Calculated properties

According to r2SCAN+rVV10, the reaction Al-O + H2 → Al-H + H-O of one molecule with one Al-O bond in Al₃O₃N in non-crystalline form (product side, one reacting bond of 1.9 Å picked for a low-energy TS, attacked Al centre bearing 5 O, departing O bearing 3 Al at 122° and 145° to the reacting bond) (remark: a learned potential made the glass; the molecule falls apart with no barrier) has a leaving-group distance d(Al–O_lg) at the attacked Al of 2.96 Å, a distance of the molecule's attacking hydrogen atom from the attacked aluminum atom of 1.61 Å, a distance between the attacking H of the molecule and the transferred H of 1.18 Å and a d(O_leaving–H_transferred) of 1.03 Å.